Simulation summary

Compound & Symmetry & System & Functional & Average volume per atom [Å3/atom] \\
\hline
PbSi$_{2}$CGe$_{2}$ & P3m1 & (11$\bar{2}$0) in-plane biaxial strain of +1% & PET-OMat-S (machine-learned potential) & 21.3 \\